r2SCAN+rVV10 predicts that AlMe2(OiPr) adsorbed on hydroxylated hexagonal La2O3(0001), with 10.0 OH per nm² (coverage 0.83 per nm², intact) (remark: one of several forms of this termination; the surface is metastable, as it has a lower form) has a shortest adsorbate–surface O–La distance of 2.81 Å, a shortest adsorbate–surface Al–O distance of 1.80 Å, a closest H···O hydrogen-bonding contact, surface O-H as donor of 2.26 Å, a largest Δd(Al-O) on adsorption of 0.113 Å, a largest Δd(Al-C) on adsorption of 0.047 Å and a largest Δd(C-O) on adsorption of 0.016 Å.